rev-vdW-DF2 predicts that Al(CH3)BrCl adsorbed on Al-terminated γ-TiAl(110) has a shortest Al-Ti distance (adsorbate Al, surface Ti) of 2.81 Å, a shortest aluminum-aluminum bond from adsorbate to surface of 2.91 Å, a shortest Br-Al distance (adsorbate Br, surface Al) of 2.50 Å, a shortest Cl-Al distance (adsorbate Cl, surface Al) of 2.34 Å, a d_Al–Br of the adsorbed species of 2.61 Å and a d_Al–C of the adsorbed species of 1.98 Å.